Computed values

| Crystal | Case | Theory | Remark | Result |
|---|---|---|---|---|
| In₂O₃ (cubic, Ia-3) with a substitutional Mn content of 9.5×10²⁰/cm³ (3.12% of In lattice sites) | uncharged dopants in a regular array, each next to 6 oxygen atoms, r2SCAN lattice as before doping, point symmetry 2 at the dopant, SOC ignored | LAK on r2SCAN geometries | not checked against measurements; another form is close in energy, and other methods may prefer it | shift of the valence band edge on doping (aligned at the host's cores) 0.013 eV; spectral weight kept by the valence band edge 81 %; share of the valence band edge on Mn 1.9 %; spin splitting of the valence band edge (minority minus majority) 0.032 eV; shift of the conduction band edge on doping (aligned at the host's cores) 0.072 eV; spectral weight kept by the conduction band edge 98 % |
| InGaZnO₄ (R3m) with [Zr_In] = 4.9×10²⁰ cm⁻³ (4% of all In sites) | layered Ga/Zn ordering, periodically repeated neutral impurities, r2SCAN lattice of the pure host crystal, spin-orbit coupling not included | TASK on r2SCAN geometries | not checked against measurements | shift of the valence band edge on doping (aligned at the host's cores) -0.010 eV; spectral weight kept by the valence band edge 99 %; share of the valence band edge on Zr 0.0 %; shift of the conduction band edge on doping (aligned at the host's cores) 0.003 eV; spectral weight kept by the conduction band edge 99 %; share of the conduction band edge on Zr 0.2 % |
| cubic SrTiO₃ (Pm-3m) doped with Sb on 6.25% of the Ti sites (1.0×10²¹ cm⁻³) | neutral dopants arranged periodically, fixed undoped r2SCAN cell, without spin-orbit interaction | LAK on r2SCAN geometries | not checked against measurements; forms that distort the whole host were lower | shift of the valence band edge on doping (aligned at the host's cores) -0.077 eV; spectral weight kept by the valence band edge 99 %; share of the valence band edge on Sb 0.0 %; shift of the conduction band edge on doping (aligned at the host's cores) 0.110 eV; spectral weight kept by the conduction band edge 91 %; share of the conduction band edge on Sb 0.1 % |
| 3C-SiC crystal (F-43m) with 3.0×10²¹ titanium atoms per cubic centimeter incorporated on 6.25% of its silicon sites | neutral dopants arranged periodically, fixed undoped r2SCAN cell, without spin-orbit interaction | HSE06 on r2SCAN geometries | not checked against measurements | shift of the valence band edge on doping (aligned at the host's cores) -0.216 eV; spectral weight kept by the valence band edge 92 %; share of the valence band edge on Ti 4.2 %; shift of the conduction band edge on doping (aligned at the host's cores) 0.005 eV; spectral weight kept by the conduction band edge 86 %; share of the conduction band edge on Ti 11 % |
| R3m γ-InSe with 3.12% Si_In (Si concentration 5.3×10²⁰ cm⁻³) | layered bulk, q = 0 dopants in a periodic supercell, site adjacent to 3 Se and 1 In on the +z side of its layer, cell fixed at the host r2SCAN+rVV10 lattice, dopant site 3m, spin-orbit coupling not included | TASK on r2SCAN+rVV10 geometries | not checked against measurements; another form is close in energy, and other methods may prefer it | shift of the valence band edge on doping (aligned at the host's cores) -0.054 eV; spectral weight kept by the valence band edge 97 %; share of the valence band edge on Si 0.4 %; shift of the conduction band edge on doping (aligned at the host's cores) -0.111 eV; spectral weight kept by the conduction band edge 95 %; share of the conduction band edge on Si 2.2 % |
| CdTe (space group F-43m) doped with 2.3×10²⁰ cm⁻³ Cl occupying 1.56% of the Te sublattice | non-SOC calculation, ordered array of charge-neutral dopants, undoped r2SCAN+rVV10 cell parameters | r²SCAN | not checked against measurements | shift of the valence band edge on doping (aligned at the host's cores) -0.026 eV; spectral weight kept by the valence band edge 96 %; share of the valence band edge on Cl 0.1 %; shift of the conduction band edge on doping (aligned at the host's cores) -0.084 eV; spectral weight kept by the conduction band edge 95 %; share of the conduction band edge on Cl 0.8 % |
| 2H-MoS2 (P63/mmc) with O on 1% of the S sites (3.7×10²⁰ cm⁻³) | bulk layered crystal, periodic array of neutral dopants, at the undoped r2SCAN+rVV10 lattice, no spin-orbit coupling | TASK on r2SCAN+rVV10 geometries | not checked against measurements | shift of the valence band edge on doping (aligned at the host's cores) 0.012 eV; spectral weight kept by the valence band edge 99 %; share of the valence band edge on O 0.5 %; shift of the conduction band edge on doping (aligned at the host's cores) 0.013 eV; spectral weight kept by the conduction band edge 98 %; share of the conduction band edge on O 0.2 % |
| CdTe (space group F-43m) doped with 4.5×10²⁰ cm⁻³ I occupying 3.12% of the Te sublattice | non-SOC calculation, ordered array of charge-neutral dopants, undoped r2SCAN+rVV10 cell parameters | LAK on r2SCAN geometries | not checked against measurements | shift of the valence band edge on doping (aligned at the host's cores) -0.053 eV; spectral weight kept by the valence band edge 98 %; share of the valence band edge on I 0.7 %; shift of the conduction band edge on doping (aligned at the host's cores) -0.051 eV; spectral weight kept by the conduction band edge 100 %; share of the conduction band edge on I 1.0 % |
| InP (F-43m) with Y on 1.56% of the In sites (3.1×10²⁰ cm⁻³) | periodic array of neutral dopants, at the undoped r2SCAN+rVV10 lattice, no spin-orbit coupling | LAK on r2SCAN geometries | not checked against measurements | shift of the valence band edge on doping (aligned at the host's cores) -0.027 eV; spectral weight kept by the valence band edge 98 %; share of the valence band edge on Y 0.8 %; shift of the conduction band edge on doping (aligned at the host's cores) 0.025 eV; spectral weight kept by the conduction band edge 98 %; share of the conduction band edge on Y 0.1 % |
| BAs (space group F-43m) doped with 5.7×10²⁰ cm⁻³ Ge occupying 1.56% of the As sublattice | neutral dopants arranged periodically, fixed undoped r2SCAN cell, without spin-orbit interaction | LAK on r2SCAN geometries | not checked against measurements | shift of the valence band edge on doping (aligned at the host's cores) 0.095 eV; spectral weight kept by the valence band edge 96 %; share of the valence band edge on Ge 3.0 %; shift of the conduction band edge on doping (aligned at the host's cores) 0.039 eV; spectral weight kept by the conduction band edge 99 %; share of the conduction band edge on Ge 0.4 % |
| cubic BN (F-43m) doped with Si on 6.25% of the B sites (5.3×10²¹ cm⁻³) | neutral dopants arranged periodically, fixed undoped r2SCAN cell, without spin-orbit interaction | HSE06 on r2SCAN geometries | not checked against measurements | shift of the valence band edge on doping (aligned at the host's cores) -0.205 eV; spectral weight kept by the valence band edge 99 %; share of the valence band edge on Si 1.3 %; shift of the conduction band edge on doping (aligned at the host's cores) -0.671 eV; spectral weight kept by the conduction band edge 98 %; share of the conduction band edge on Si 14 % |
| 2H-MoS2 (P63/mmc) with Cl on 6.25% of the S sites (2.3×10²¹ cm⁻³) | bulk layered crystal, periodic array of neutral dopants, at the undoped r2SCAN+rVV10 lattice, site symmetry 3m, no spin-orbit coupling | HSE06 on r2SCAN+rVV10 geometries | not checked against measurements; another form is close in energy, and other methods may prefer it | shift of the valence band edge on doping (aligned at the host's cores) -0.062 eV; spectral weight kept by the valence band edge 97 %; share of the valence band edge on Cl 0.5 % |
| InGaZnO₄:Pb (R3m, 11.1% substitution on the Zn site, [Pb] = 1.4×10²¹ cm⁻³) | layered Ga/Zn ordering, periodically repeated neutral impurities, r2SCAN lattice of the pure host crystal, spin-orbit coupling not included | TASK on r2SCAN geometries | not checked against measurements | shift of the valence band edge on doping (aligned at the host's cores) -0.081 eV; spectral weight kept by the valence band edge 88 %; share of the valence band edge on Pb 0.3 % |
| GaAs (F-43m) with B on 1.56% of the Ga sites (3.4×10²⁰ cm⁻³) | periodic array of neutral dopants, at the undoped r2SCAN lattice, no spin-orbit coupling | LAK on r2SCAN geometries | not checked against measurements | shift of the valence band edge on doping (aligned at the host's cores) 0.000 eV; spectral weight kept by the valence band edge 99 %; share of the valence band edge on B 0.2 %; shift of the conduction band edge on doping (aligned at the host's cores) -0.078 eV; spectral weight kept by the conduction band edge 86 %; share of the conduction band edge on B 2.7 % |
| 2H-MoS2 (P63/mmc) with O on 2.08% of the S sites (7.7×10²⁰ cm⁻³) | bulk layered crystal, periodic array of neutral dopants, at the undoped r2SCAN+rVV10 lattice, no spin-orbit coupling | r2SCAN on r2SCAN+rVV10 geometries | not checked against measurements | shift of the valence band edge on doping (aligned at the host's cores) 0.021 eV; spectral weight kept by the valence band edge 98 %; share of the valence band edge on O 1.0 %; shift of the conduction band edge on doping (aligned at the host's cores) 0.035 eV; spectral weight kept by the conduction band edge 87 %; share of the conduction band edge on O 0.4 % |
| Si₃Ge (P-4m2) at a substitutional Tl doping level of 1.5×10²¹/cm³ (4.17% of Si positions) | ordered alloy, periodic neutral dopants, 2Si+2Ge neighbor site, undoped r2SCAN lattice parameters, site sym. mm2, w/o SOC | LAK on r2SCAN geometries | not checked against measurements; another form is close in energy, and other methods may prefer it | shift of the valence band edge on doping (aligned at the host's cores) 0.386 eV; spectral weight kept by the valence band edge 77 %; share of the valence band edge on Tl 11 %; shift of the conduction band edge on doping (aligned at the host's cores) 0.095 eV; spectral weight kept by the conduction band edge 95 %; share of the conduction band edge on Tl 1.8 % |
| hexagonal 2H-WSe₂ (P63/mmc) with Se sites 2.08% occupied by F (6.7×10²⁰ dopants/cm³) | bulk, supercell with neutral dopants, fixed undoped r2SCAN+rVV10 lattice, Wyckoff site symmetry m, spin-orbit coupling omitted | r2SCAN on r2SCAN+rVV10 geometries | not checked against measurements; another form is close in energy, and other methods may prefer it | shift of the valence band edge on doping (aligned at the host's cores) -0.005 eV; spectral weight kept by the valence band edge 98 %; share of the valence band edge on F 0.2 %; spin splitting of the valence band edge (minority minus majority) 0.015 eV; shift of the conduction band edge on doping (aligned at the host's cores) 0.008 eV; spectral weight kept by the conduction band edge 93 % |
| InGaZnO₄ (R3m) with [Nb_Ga] = 4.9×10²⁰ cm⁻³ (4% of all Ga sites) | crystal with separate Ga and Zn layers, neutral dopants in a periodic supercell, undoped r2SCAN lattice parameters, Cs site symmetry, without SOC | r²SCAN | not checked against measurements | shift of the valence band edge on doping (aligned at the host's cores) -0.010 eV; spectral weight kept by the valence band edge 91 %; share of the valence band edge on Nb 0.1 %; shift of the conduction band edge on doping (aligned at the host's cores) -0.005 eV; spectral weight kept by the conduction band edge 99 %; share of the conduction band edge on Nb 0.3 % |
| InP (F-43m) with Ti on 3.12% of the In sites (6.1×10²⁰ cm⁻³) | periodic array of neutral dopants, at the undoped r2SCAN+rVV10 lattice, site symmetry -42m, no spin-orbit coupling | TASK on r2SCAN geometries | not checked against measurements; another form is close in energy, and other methods may prefer it | shift of the valence band edge on doping (aligned at the host's cores) -0.091 eV; spectral weight kept by the valence band edge 91 %; share of the valence band edge on Ti 2.8 %; spin splitting of the valence band edge (minority minus majority) 0.021 eV; shift of the conduction band edge on doping (aligned at the host's cores) 0.058 eV; spectral weight kept by the conduction band edge 95 % |
| GaSb (space group F-43m) doped with C to 1.1×10²¹ cm⁻³ (6.25% substitution of Sb) | non-SOC calculation, ordered array of charge-neutral dopants, undoped r2SCAN+rVV10 cell parameters | LAK on r2SCAN geometries | not checked against measurements | shift of the valence band edge on doping (aligned at the host's cores) 0.022 eV; spectral weight kept by the valence band edge 91 %; share of the valence band edge on C 2.3 %; shift of the conduction band edge on doping (aligned at the host's cores) -0.465 eV; spectral weight kept by the conduction band edge 80 %; share of the conduction band edge on C 4.9 % |
| InP (space group F-43m) doped with 3.1×10²⁰ cm⁻³ Ca occupying 1.56% of the In sublattice | non-SOC calculation, ordered array of charge-neutral dopants, undoped r2SCAN+rVV10 cell parameters | LAK on r2SCAN geometries | not checked against measurements | shift of the valence band edge on doping (aligned at the host's cores) 0.023 eV; spectral weight kept by the valence band edge 95 %; share of the valence band edge on Ca 1.2 %; shift of the conduction band edge on doping (aligned at the host's cores) 0.039 eV; spectral weight kept by the conduction band edge 97 %; share of the conduction band edge on Ca 0.0 % |
| GaSb (space group F-43m) doped with 2.7×10²⁰ cm⁻³ Mg occupying 1.56% of the Ga sublattice | non-SOC calculation, ordered array of charge-neutral dopants, undoped r2SCAN+rVV10 cell parameters | LAK on r2SCAN geometries | not checked against measurements | shift of the valence band edge on doping (aligned at the host's cores) 0.035 eV; spectral weight kept by the valence band edge 98 %; share of the valence band edge on Mg 0.2 %; shift of the conduction band edge on doping (aligned at the host's cores) 0.032 eV; spectral weight kept by the conduction band edge 96 %; share of the conduction band edge on Mg 0.0 % |
| InP (space group F-43m) doped with 6.1×10²⁰ cm⁻³ Sc occupying 3.12% of the In sublattice | non-SOC calculation, ordered array of charge-neutral dopants, undoped r2SCAN+rVV10 cell parameters | TASK on r2SCAN geometries | not checked against measurements | shift of the valence band edge on doping (aligned at the host's cores) -0.070 eV; spectral weight kept by the valence band edge 96 %; share of the valence band edge on Sc 2.2 %; shift of the conduction band edge on doping (aligned at the host's cores) 0.059 eV; spectral weight kept by the conduction band edge 95 %; share of the conduction band edge on Sc 0.1 % |
| In₂O₃ (cubic, Ia-3) with a substitutional Ta content of 4.8×10²⁰/cm³ (1.56% of In lattice sites) | uncharged dopants in a regular array, each next to 6 oxygen atoms, r2SCAN lattice as before doping, point symmetry 2 at the dopant, SOC ignored | r²SCAN | not checked against measurements; another form is close in energy, and other methods may prefer it | shift of the valence band edge on doping (aligned at the host's cores) -0.035 eV; spectral weight kept by the valence band edge 93 %; share of the valence band edge on Ta 0.0 %; shift of the conduction band edge on doping (aligned at the host's cores) -0.014 eV; spectral weight kept by the conduction band edge 99 %; share of the conduction band edge on Ta 0.4 % |
| Zn2SnO4 (P4122) with Si on 12.5% of the Sn sites (1.5×10²¹ cm⁻³) | periodic array of neutral dopants, at the undoped r2SCAN lattice, no spin-orbit coupling | TASK on r2SCAN geometries | not checked against measurements | shift of the valence band edge on doping (aligned at the host's cores) 0.027 eV; spectral weight kept by the valence band edge 95 %; share of the valence band edge on Si 0.0 %; shift of the conduction band edge on doping (aligned at the host's cores) 0.045 eV; spectral weight kept by the conduction band edge 99 %; share of the conduction band edge on Si 1.1 % |
| 4H-SiC (P63mc) with O on 2.78% of the Si sites (1.3×10²¹ cm⁻³) | periodic array of neutral dopants, site beside 4 C (hexagonal), at the undoped r2SCAN lattice, site symmetry m, no spin-orbit coupling | HSE06 on r2SCAN geometries | not checked against measurements; another form is close in energy, and other methods may prefer it | shift of the valence band edge on doping (aligned at the host's cores) 0.036 eV; spectral weight kept by the valence band edge 85 %; share of the valence band edge on O 5.9 %; spin splitting of the valence band edge (minority minus majority) 0.050 eV; shift of the conduction band edge on doping (aligned at the host's cores) 0.193 eV; spectral weight kept by the conduction band edge 94 % |
| CdTe (space group F-43m) doped with 4.5×10²⁰ cm⁻³ N occupying 3.12% of the Te sublattice | non-SOC calculation, ordered array of charge-neutral dopants, undoped r2SCAN+rVV10 cell parameters | r²SCAN | not checked against measurements | shift of the valence band edge on doping (aligned at the host's cores) 0.002 eV; spectral weight kept by the valence band edge 95 %; share of the valence band edge on N 2.1 %; shift of the conduction band edge on doping (aligned at the host's cores) -0.217 eV; spectral weight kept by the conduction band edge 86 %; share of the conduction band edge on N 2.9 % |
| In₂O₃ (cubic, Ia-3) with a substitutional Zr content of 4.8×10²⁰/cm³ (1.56% of In lattice sites) | uncharged dopants in a regular array, each next to 6 oxygen atoms, r2SCAN lattice as before doping, point symmetry 2 at the dopant, SOC ignored | r²SCAN | not checked against measurements; another form is close in energy, and other methods may prefer it | shift of the valence band edge on doping (aligned at the host's cores) -0.024 eV; spectral weight kept by the valence band edge 96 %; share of the valence band edge on Zr 0.0 %; shift of the conduction band edge on doping (aligned at the host's cores) 0.023 eV; spectral weight kept by the conduction band edge 99 %; share of the conduction band edge on Zr 0.3 % |
| SiGe (space group F-43m) doped with 3.7×10²⁰ cm⁻³ S occupying 1.56% of the Si sublattice | ordered alloy, neutral dopants in a periodic supercell, undoped r2SCAN lattice parameters, -43m site symmetry, without SOC | LAK on r2SCAN geometries | not checked against measurements; another form is close in energy, and other methods may prefer it; its carriers are neither clearly free nor bound | shift of the valence band edge on doping (aligned at the host's cores) -0.046 eV; spectral weight kept by the valence band edge 97 %; share of the valence band edge on S 0.7 % |
| beta-Ga₂O₃ (C2/m) containing 1.6×10²¹ rhenium atoms per cubic centimeter in place of 4.17% of its gallium atoms | periodically repeated neutral dopants, site with 6 O neighbors and point symmetry m, r2SCAN lattice constants of the pristine host, no SOC | r²SCAN | not checked against measurements; dopant states pin the Fermi level, so the carrier count is an estimate | shift of the valence band edge on doping (aligned at the host's cores) -0.057 eV; spectral weight kept by the valence band edge 97 %; share of the valence band edge on Re 0.1 %; spin splitting of the valence band edge (minority minus majority) 0.019 eV; shift of the conduction band edge on doping (aligned at the host's cores) 0.075 eV; spectral weight kept by the conduction band edge 95 % |
| GaAlAs2 (P-4m2) with Si on 12.5% of the Al sites (1.4×10²¹ cm⁻³) | ordered alloy, periodic array of neutral dopants, at the undoped r2SCAN lattice, no spin-orbit coupling | LAK on r2SCAN geometries | not checked against measurements | shift of the valence band edge on doping (aligned at the host's cores) -0.071 eV; spectral weight kept by the valence band edge 99 %; share of the valence band edge on Si 0.8 %; shift of the conduction band edge on doping (aligned at the host's cores) -0.098 eV; spectral weight kept by the conduction band edge 97 %; share of the conduction band edge on Si 2.2 % |
| ZnSe (space group F-43m) doped with Ga to 1.4×10²¹ cm⁻³ (6.25% substitution of Zn) | neutral dopants arranged periodically, fixed undoped r2SCAN cell, without spin-orbit interaction | r²SCAN | not checked against measurements; its carriers are neither clearly free nor bound | shift of the valence band edge on doping (aligned at the host's cores) -0.034 eV; spectral weight kept by the valence band edge 99 %; share of the valence band edge on Ga 0.5 %; spin splitting of the valence band edge (minority minus majority) 0.020 eV |